DFT results

At the DFT (r2SCAN) level, CuZr2Sc in I4/mmm (remark: metallic, and in good metals electrons carry most of the heat) shows a ratio of bulk modulus to shear modulus of 2.08, a longitudinal elastic wave velocity (vl) of 5.03 km/s, a transverse sound velocity of 2.72 km/s, an average acoustic velocity of 3.03 km/s, a Debye temperature (ΘD) of 332 K and an amorphous limit of the lattice thermal conductivity of 0.79 W/(m·K). At the DFT (r2SCAN) level, ZnIr2B2 in I4/mmm shows a ρλ along the worst axis of 127 ×10⁻¹⁶ Ω m². At the r2SCAN+rVV10 level, C6H5AgN2O2S in P2_1/c shows an average Bader volume per Ag atom of 19.9 Å3, an average Bader volume per C atom of 7.9 Å3, an average Bader volume per O atom of 15.4 Å3, an average Bader volume per N atom of 14.1 Å3, an average Bader volume per H atom of 5.5 Å3 and an average Bader volume per S atom of 18.9 Å3. At the r2SCAN+rVV10 level, CaYbInS4 in Pnma shows an abs(m_spin) on Yb (SOC) of 0.69 μB. According to r2SCAN+rVV10, Rb2LiGaAs2 in Ibam has a nearest-neighbour bond length d(Ga–As) of 2.54 Å, a nearest-neighbour bond length d(Li–As) of 2.74 Å and a nearest-neighbour bond length d(Rb–As) of 3.41 Å. According to DFT (r2SCAN), In3Cs2 in I4/mmm has an interband ε2 at 0.5 eV of 3.5, an interband ε2 at 0.75 eV of 9.3, an interband ε2 at 1 eV of 9.7, an interband ε2 at 1.25 eV of 15, an interband ε2 at 1.5 eV of 28 and an interband ε2 at 2 eV of 20. According to r2SCAN+rVV10, YBa2GeTe5 in Cmc2_1 has an average Bader volume per Ba atom of 28.6 Å3, an average Bader volume per Y atom of 17.0 Å3, an average Bader volume per Ge atom of 20.9 Å3 and an average Bader volume per Te atom of 45.3 Å3. At the DFT (r2SCAN) level, ZnPt6Mo in P4/mmm shows an average Bader volume per Mo atom of 12.0 Å3, an average Bader volume per Pt atom of 16.3 Å3 and an average Bader volume per Zn atom of 10.2 Å3. According to DFT (r2SCAN), RhNi4Zr in F-43m has a net spin moment of 0.3 μ_B/atom. According to r2SCAN+U+rVV10, saltonseaite (MnNaK3Cl6) has a Na NQCC (absolute value) of 1.33 MHz, a highest NQR transition frequency for Na of 0.666 MHz, a main component Vzz of the EFG tensor at Mn of -0.47 ×10²¹ V/m², an asymmetry parameter of the electric field gradient at Mn of 0.00, a Mn NQCC (absolute value) of 3.72 MHz and a highest NQR transition frequency for Mn of 1.12 MHz. According to DFT (r2SCAN), Np3CeNa4S8 in R-3m has an E_VBM − E_VBM(opposite spin) of 2.34 eV and an E_CBM(opposite spin) − E_CBM of 0.52 eV. At the DFT (r2SCAN) level, Rh2Nb2Ta7 in P-1 shows a Fermi-level density of states g(EF) in the presence of SOC of 0.75 per eV per atom and a cohesive energy with SOC of 7.09 eV/atom. At the DFT (r2SCAN) level, CoNb5 in Cmmm shows an optical absorption per unit volume of a small spherical particle in water between 400 and 700 nm of 12 μm²/μm³ and an optical absorption per unit volume of a small spherical particle in water between 700 and 1350 nm of 3.4 μm²/μm³. According to DFT (r2SCAN), LiNa2CsH4 in Cmcm has a heat of formation of -0.3 eV/atom. According to DFT (r2SCAN), Ni3Fe in P6_3/mmc has a Ni–Ni nearest-neighbor distance of 2.46 Å and a nearest-neighbour bond length d(Fe–Ni) of 2.49 Å. At the DFT (r2SCAN) level, PbBa3O4 in C2/m shows a V/N of 21 Å3/atom.